Computed values

Task: estimate the r²SCAN molecular dynamics result for the recoil ejection of SiF2(OH) from the surface of free-OH-terminated a-SiO2, reconstructed, then dosed with HF at 5.5 nm⁻² (kick along the outward normal to the group SiF2(OH) as a whole, which has 1 Si-O bond to the surface and whose Si lies 1.40 Å below the highest atom, 1.45 nm² cell at 0 K, one trajectory after a recoil of 14.24 eV) (remark: a learned potential made the glass).
Answer: strongest force attracting the SiF2(OH) species back towards the surface 5.66 eV/Å, SiF2(OH) displacement along the outward normal at peak force 1.30 Å, polar emission angle of SiF2(OH) on clearing the surface 40 °, parallel kinetic energy E∥ of SiF2(OH) on clearing the surface 0.51 eV, rotational and vibrational kinetic energy of SiF2(OH) on leaving the surface 0.33 eV and kinetic energy in the slab upon escape of the SiF2(OH) species 3.39 eV